rev-vdW-DF2//r²SCAN+rVV10 run on SiOCH, modeled as methylated amorphous SiO2 with 2.8 Si-CH3 and 1.4 OH per nm², reaction O-H* + TaCl5 → O-TaCl4* + HCl at a full inhibitor layer of (dimethylamino)trimethylsilane (bound by SiMe3(NMe2) + H* → SiC3H9* + C2H7N; 0.7 per nm²), in-plane cell area 1.45 nm² (remark: not checked against measurements; one patch of a glass that a learned potential made; the slab may have a lower form) finished: transition-state energy (relative to the separated reactants) = 1.51 eV, activation barrier (from the adsorbed state) = 1.96 eV, shift of the transition-state energy by the inhibitor (inhibited less uninhibited surface, each at its best site) = 1.75 eV, reaction energy (from the separated reactants to the adsorbed products) = -0.08 eV, reaction energy (from the separated reactants to the separated products) = 0.17 eV
rev-vdW-DF2 on r²SCAN+rVV10 geometries run on amorphous SiOCN with 11 at.% H (Si40O40N18C10H14 model), reaction Si-C + HF → Si-F + H-C of one molecule with one Si-C bond, for one representative 1.84 Å Si–C bond, attacked Si coordinated by 1 O and 3 C, leaving C by 2 H and 2 Si, at 105°, 109° and 114° to the breaking bond (remark: barely checked against measurements; the glass is a bond-switching model; probably about 0.2 eV too low, to judge by coupled cluster on molecules) finished: transition-state energy (relative to the free gas and the empty glass) = 1.51 eV, activation barrier (from the molecule's lowest state beside the bond) = 0.89 eV
ωB97M-V//r²SCAN+rVV10 run on hydroxylated monoclinic ZrO2 (-111) surface with a bridging OH density of 4.5 nm⁻², reaction O-[C5H13O2Si]* + MoO2Cl2 → O-MoOCl2(O[C5H13O2Si])* at a full inhibitor layer of trimethoxy(propyl)silane (bound by Si(nPr)(OMe)3 + H* → SiC5H13O2* + CH4O; 2.3 per nm²), in-plane cell area 1.33 nm² (remark: not checked against measurements; from a constrained structure, not a true saddle; the true top may be higher) finished: transition-state energy (relative to the separated reactants) = 0.30 eV, activation barrier (from the adsorbed state) = 0.72 eV
r²SCAN+rVV10 run on bare W(110) slab, reaction MoCp2H2 → MoH(C5H5)2* + H* (MoCp2H2 = bis(cyclopentadienyl)dihydridomolybdenum) at a full inhibitor layer of acetylacetone (enol) (bound by Hacac → C5H7O2* + ½ H2; 2.7 per nm²), less one molecule per cell,, in-plane cell area 1.48 nm² (remark: not checked against measurements; an unconfirmed saddle) finished: transition-state energy (relative to the separated reactants) = -2.86 eV, shift of the transition-state energy by the inhibitor (inhibited less uninhibited surface, each at its best site) = 2.20 eV
optB88-vdW//r²SCAN+rVV10 run on bare TiN(100), reaction RuO4 → RuO3* + O* at a full inhibitor layer of ethanethiol (bound by EtSH → C2H5S* + ½ H2; 5.0 per nm²), 1.78 nm² cell (remark: not checked against measurements; from a constrained structure, not a true saddle; other bonds change too; the inhibitors move aside, over an unknown barrier) finished: transition-state energy (relative to the separated reactants) = -4.42 eV, shift of the transition-state energy by the inhibitor (inhibited less uninhibited surface, each at its best site) = 1.64 eV
r²SCAN+rVV10 run on bare Pt(111) slab, reaction Hf(NMe2)4 → C8H23HfN4* + H* (by C-H scission; Hf(NMe2)4 = tetrakis(dimethylamido)hafnium) at a full inhibitor layer of (dimethylamino)trimethylsilane (bound by SiMe3(NMe2) → SiC5H14N* + ½ H2; 1.8 per nm²), less one molecule per cell,, in-plane cell area 1.67 nm² (remark: not checked against measurements) finished: transition-state energy (relative to the separated reactants) = -2.63 eV, activation barrier (from the adsorbed state) = 0.79 eV, shift of the transition-state energy by the inhibitor (inhibited less uninhibited surface, each at its best site) = 0.90 eV, reaction energy (from the separated reactants to the adsorbed products) = -3.56 eV
optB88-vdW//r²SCAN+rVV10 run on amorphous HfO2 with 6.7 OH/nm², reaction O-H* + Ru(EtCp)2 → O-Ru(EtCp)* + EtCpH (Ru(EtCp)2 = bis(ethylcyclopentadienyl)ruthenium) at a full inhibitor layer of ethanol (bound by EtOH + OH* → C2H5O* + H2O; 5.9 per nm²), in-plane cell area 1.19 nm² (remark: not checked against measurements; from a constrained structure, not a true saddle; one patch of a glass that a learned potential made) finished: transition-state energy (relative to the separated reactants) = 5.64 eV, activation barrier (from the adsorbed state) = 6.71 eV, shift of the transition-state energy by the inhibitor (inhibited less uninhibited surface, each at its best site) = 5.24 eV
r²SCAN+rVV10 run on HfSiO4 (amorphous), reaction Hf-O + NH3 → Hf-NH2 + H-O of one molecule with one Hf-O bond, one typical site with d(Hf–O) = 2.11 Å, CN(attacked Hf) = 6 O, CN(leaving O) = 1 Si + 2 Hf, angles at O = 92° and 135° to this bond (remark: barely checked against measurements; a learned potential made the glass; other bonds change too; probably about 0.2 eV too low, to judge by coupled cluster on molecules; the search is unsure in glasses with a metal; the attacked bond doesn't fully break) finished: transition-state energy (relative to the free gas and the empty glass) = 1.49 eV, activation barrier (from the molecule's lowest state beside the bond) = 1.91 eV
r²SCAN+rVV10 run on amorphous Al2O3 with 7.2 OH/nm², reaction [C2H3O2]* + Ru(EtCp)2 → EtCp* + [C2H3O2]Ru(EtCp)* (Ru(EtCp)2 = bis(ethylcyclopentadienyl)ruthenium) at a full inhibitor layer of acetic acid (bound by AcOH + OH* → C2H3O2* + H2O; 5.4 per nm²), less one molecule per cell,, in-plane cell area 1.11 nm² (remark: not checked against measurements; from a constrained structure, not a true saddle; one patch of a glass that a learned potential made; the reference layer relaxed to a lower form; the slab has a lower form) finished: transition-state energy (relative to the separated reactants) = 3.46 eV, activation barrier (from the adsorbed state) = 4.32 eV
rev-vdW-DF2//r²SCAN+rVV10 run on bare Ru(0001) slab, reaction [CH3O3S]* + Ru(tmm)(CO)3 → [CH3O3S]Ru(tmm)(CO)2* + CO (Ru(tmm)(CO)3 = tricarbonyl(trimethylenemethane)ruthenium) at a full inhibitor layer of methanesulfonic acid (bound by MeSO3H → CH3SO3* + ½ H2; 5.7 per nm²), less one molecule per cell,, in-plane cell area 1.57 nm² (remark: not checked against measurements) finished: transition-state energy (relative to the separated reactants) = 0.95 eV, activation barrier (from the adsorbed state) = 1.50 eV, reaction energy (from the separated reactants to the adsorbed products) = 0.41 eV, reaction energy (from the separated reactants to the separated products) = 0.77 eV
PBE0-D3(BJ) on r²SCAN+rVV10 geometries run on borophosphosilicate glass (Si28B6P4O75, B:P:Si = 3:2:14), reaction Si-O + NH3 → Si-NH2 + H-O of one molecule with one Si-O bond, one bond chosen as representative, 1.61 Å long, coordination 4 O at the attacked Si and 2 Si at the leaving O, angle at that O 150° (remark: barely checked against measurements; the glass is a bond-switching model; probably about 0.2 eV too low, to judge by coupled cluster on molecules) finished: transition-state energy (relative to the free gas and the empty glass) = 1.83 eV
RPBE//r²SCAN+rVV10 run on bare C54-TiSi2(001), reaction HfCp(NMe2)3 → Hf(NMe2)3* + C5H5* (HfCp(NMe2)3 = (cyclopentadienyl)tris(dimethylamido)hafnium), 1.57 nm² cell (remark: r2SCAN+rVV10 missed its lab check on barriers; a higher saddle may lie on the way; the slab has a lower form) finished: transition-state energy (relative to the separated reactants) = 1.07 eV
HSE06-D3(BJ)//r²SCAN+rVV10 run on a-Si3N4 with 4.3 NH2/nm² and 4.3 NH/nm², reaction N-[C4H8O]* + HfI4 → N-HfI3* + [C4H8O]I* at a full inhibitor layer of butanal (bound by butanal → C4H8O*; 0.9 per nm²), in-plane cell area 1.16 nm² (remark: not checked against measurements; an unconfirmed saddle; its edge-sharing tetrahedra may be unusually reactive; one patch of a glass that a learned potential made; the slab has a lower form) finished: transition-state energy (relative to the separated reactants) = -1.09 eV, activation barrier (from the adsorbed state) = 1.26 eV
HSE06-D3(BJ)//r²SCAN+rVV10 run on amorphous Ta2O5 with 4.7 OH per nm², reaction MoCl5 → MoCl4* + Cl* at a full inhibitor layer of (dimethylamino)trimethylsilane (bound by SiMe3(NMe2) + H* → SiC3H9* + C2H7N; 3.9 per nm²), 1.27 nm² cell (remark: not checked against measurements; from a constrained structure, not a true saddle; includes a rearrangement of the surface; one patch of a glass that a learned potential made; the slab has a lower form) finished: transition-state energy (relative to the separated reactants) = 2.72 eV, activation barrier (from the adsorbed state) = 3.38 eV
HSE06-D3(BJ)//r²SCAN+rVV10 run on hydroxylated wurtzite ZnO(0001), with 5.6 bridging OH per nm², reaction O-H* + WF6 → O-WF5* + HF (first ligand exchange), 1.08 nm² cell (remark: r2SCAN+rVV10 missed its lab check on barriers; a higher saddle may lie on the way; the polar slab has an unscreened field) finished: transition-state energy (relative to the separated reactants) = -1.33 eV, reverse barrier (from the adsorbed products) = 1.23 eV
r²SCAN+rVV10 run on amorphous TiO2 with 4.1 OH per nm², reaction O-H* + Ru(EtCp)2 → O-Ru(EtCp)* + EtCpH (Ru(EtCp)2 = bis(ethylcyclopentadienyl)ruthenium) at a full inhibitor layer of aniline (bound by aniline + OH* → C6H6N* + H2O; 2.7 per nm²), less one molecule per cell,, 1.46 nm² cell (remark: not checked against measurements; an unconfirmed saddle; one patch of a glass that a learned potential made) finished: transition-state energy (relative to the separated reactants) = 0.98 eV, activation barrier (from the adsorbed state) = 2.12 eV, shift of the transition-state energy by the inhibitor (inhibited less uninhibited surface, each at its best site) = 0.58 eV